r²SCAN predicts that tetragonal intermetallic La2Pd5Ga3 (space group P-4m2, tetragonal) has a formation enthalpy of -0.8 eV atom⁻¹.
r²SCAN predicts that orthorhombic ordered Sc3.5In1.5N (space group Cmmm, orthorhombic) has a net magnetization of 0.0 μ_B/atom.